HSE12s+SOC predicts that Nb1 Ta2 W5 (space group Cmmm, #65) has an electronic DOS in a window of about ±0.4 eV centered on the Fermi energy of 0.465 states/eV per atom. LDA predicts that Al3 Nb2 Ni1 (space group P63/mmc, #194) has an electronic DOS in a window of about ±0.4 eV centered on the Fermi energy of 0.504 states/eV per atom. HSE06 gives In2AlSb3 (space group Cmmm) (remark: doubtful: the cells may differ in a second way, such as a distortion that only some of them made, so their differences needn't come from the stated change) an electronic DOS in a window of about ±0.4 eV centered on the Fermi energy of 0.446 states/eV per atom. PBEsol gives Co1 O6 Ru1 Sr1 (space group P-31m, #162) an electronic DOS in a window of about ±0.4 eV centered on the Fermi energy of 0.567 states/eV per atom, a spin polarisation of the electronic states near the Fermi level of -28.21 % and a maximum atom-resolved spin moment of 1.129 μ_B. r2SCAN gives Ir1 La1 Pt3 Rh1 (space group Imma, #74) an electronic DOS in a window of about ±0.4 eV centered on the Fermi energy of 0.702 states/eV per atom, a Voigt–Reuss–Hill shear modulus of 86.35 GPa, a polycrystalline Young's modulus (Hill) of 226.8 GPa, a Poisson's ratio ν_H in the Hill approximation of 0.313, a polycrystalline longitudinal sound velocity of 4.526 km s⁻¹ and a v_t (polycrystal) of 2.360 km s⁻¹. LAK predicts that Al3In3P2N3Sb (space group Pmm2) (+1% biaxial strain in the (100) plane) has an electronic DOS in a window of about ±0.4 eV centered on the Fermi energy of 0.198 states/eV per atom. HSE06 gives BiSb3Te6 (space group C2/c) an electronic DOS in a window of about ±0.4 eV centered on the Fermi energy of 0.507 states/eV per atom. LDA gives C2 Ge2 Si3 (space group R3m, #160) (3 GPa) an electronic DOS in a window of about ±0.4 eV centered on the Fermi energy of 0.153 states/eV per atom. r2SCAN gives B2 Cr1 Fe1 (space group Cmcm, #63) an electronic DOS in a window of about ±0.4 eV centered on the Fermi energy of 0.531 states/eV per atom, a spin polarisation of the electronic states near the Fermi level of -18.36 % and a maximum atom-resolved spin moment of 2.496 μ_B. AM05 predicts that S1 Te1 W1 (space group F-43m, #216) has an electronic DOS in a window of about ±0.4 eV centered on the Fermi energy of 0.632 states/eV per atom. PBEsol predicts that Ge3 Pb10 Sn1 (space group R3m, #160) has an electronic DOS in a window of about ±0.4 eV centered on the Fermi energy of 0.291 states/eV per atom. LDA gives Co6 Ni1 Ti5 (space group Immm, #71) (3 GPa) an electronic DOS in a window of about ±0.4 eV centered on the Fermi energy of 0.808 states/eV per atom.